crystal  symmetry  functional  remark  density of states N(E) averaged over approximately E$_{F}$ ± 0.2 eV [states/eV per atom]
tetragonal NbSiSb  P4/nmm  DFT-LDA  -  0.199
Cu2NiPt  P4/mmm  PBEsol+SOC  doubtful: the average over energy may be far from the value at the Fermi level itself, and can even change the other way  1.165